[rev-vdW-DF2] elementary step CH3CH(CH3)NC(CH3)NC(CH2)CH3* + * → CH3CH(CH3)NC(CH3)NC(CH2)CH2* + H* on Cu(111): C-H distance in the transition state (breaking bond) = 1.64 Å, magnitude of the transition state's imaginary frequency (rigid slab) = 1062 cm-1, net Bader charge on the adsorbate in the transition state = -0.67 e, zero-point correction to the forward barrier = -0.20 eV
[r²SCAN+rVV10] antipolar orthorhombic (Pbca) HfO2 with Se on 6.25% of the anion sites, variable-cell relaxation to zero stress, Hf32O60Se4 supercell: volume per cation site = 34.51 Å³
[B2GP-PLYP-D3(BJ)//ωB97X-D3(BJ)] formation of the RuH(PF3)3⁺/PF3⁻ ion pair in electron collisions with free RuH(PF3)4 molecules (remark: not checked against measurements): thermochemical threshold energy at 0 K = 9.63 eV
[RPBE] surface Si vacancy on Si-terminated TiSi2(110) (C49 structure), lowest-energy surface reconstruction found within the (1×1) cell (remark: the same calculation in r2SCAN missed its lab check on pure metals' adatoms; a lower path may exist; uses lower magnetic states in which it wasn't relaxed; this form of the face wouldn't be stable in equilibrium): migration barrier (across [001]) = 0.99 eV